Calculated properties

Compound & Symmetry & Functional & Remark & ΔH_f [eV atom⁻¹] \\
\hline
niobium monophosphide & I41md & PBE & doubtful: it includes the strain energy of another functional's geometry & -1.03 \\
Cd3F2Cl4 & I4/mmm & PBE+D3 & - & -1.35 \\
TaWMo & Cmmm & SevenNet-0 (machine-learned potential) & - & -0.21 \\
PtPdSi & C2/m & PBEsol & - & -0.72 \\
Hf2TiSe6 & C2/m & PBE+D3(BJ) & - & -1.25 \\
Y3CdGaS7 & P63 & LDA & - & -1.71 \\
Ta3Nb3PN5 & C2 & LAK & doubtful: it includes the strain energy of another functional's geometry & -1.02 \\
Hf4Ti3N7 & R-3m & RPBE & doubtful: it includes the strain energy of another functional's geometry & -1.69 \\
In9Al2GaAs12 & Cm & LDA & doubtful: it includes the strain energy of another functional's geometry & -0.21 \\
Hf3Se5S & P31m & MACE-MPA-0+D3(BJ) (machine-learned potential) & - & -1.44 \\
Co3Ru & Pm-3m & PBE & - & 0.16 \\
Ga4PNAs2 & Pm & PET-MAD-S 1.6 (machine-learned potential) & - & -0.29 \\
ordered W0.75Mo0.25N & Pmn21 & LDA & - & -0.56 \\
ZrBr3Cl & P1 & LDA & doubtful: it includes the strain energy of another functional's geometry & -1.78 \\
TaNbAsP & Pc & PET-OMat-S (machine-learned potential) & - & -0.75 \\
Mg4Ag3Au & Im-3m & PBEsol & - & -0.34 \\